{"formula": "tetragonal In1 Rb1 Te2", "sg": "I4/mcm", "xc": "r²SCAN+rVV10", "enthalpy of formation [eV atom⁻¹]": -0.89}
{"formula": "monoclinic Cd1 I2 O6", "sg": "P2_1", "xc": "r2SCAN", "theoretical direct band gap [eV]": 3.92}
{"formula": "Ge3Se2Br2", "sg": "Cm", "xc": "r²SCAN+rVV10", "theoretical density [g/cc]": 4.95, "decomposition energy (negative if stable) [meV atom⁻¹]": 54, "atomization energy per atom [eV atom⁻¹]": 3.26}
{"formula": "orthorhombic O2 Te1", "sg": "Pbcn", "xc": "r²SCAN+rVV10", "total magnetic moment per atom [μB/atom]": 0.00}